CaHo₅IO₁₂ (P1)
functional: PBE
mean atomic volume: 13.9 A^3/atom

SmFeC₂ (Amm2)
functional: r2SCAN
mean atomic volume: 13.1 A^3/atom

VN₄Br₂ (I4/mmm)
functional: r2SCAN+rVV10
mean atomic volume: 18.4 A^3/atom

Mg₂SF₂ (P-3m1)
functional: PBE
mean atomic volume: 13.5 A^3/atom